Simulation summary

| Compound | Symmetry | Case | Method | Remark | Result |
|---|---|---|---|---|---|
| Hf2Pt2Se7Te | P3m1 | - | vdW-DF3-opt1 | - | average volume per atom 23.2 A^3/atom |
| TiTaGaC | P3̄m1 | under biaxial strain of +3% in the (0001) plane | MACE-MPA-0 (machine-learned potential) | - | lowest optical phonon frequency at Γ (imaginary shown as negative) 76.04 cm⁻¹ |
| In₄GaAsSb₄ | Imm2 | under biaxial strain of -1.2% in the (001) plane | PET-OMat-S (machine-learned potential) | - | lowest optical phonon frequency at Γ (imaginary shown as negative) 33.45 cm⁻¹ |
| B2 KH | - | under biaxial strain of +2.4% in the (001) plane | PBE0 | without LO-TO splitting | ω_max(Γ) 352 cm⁻¹ |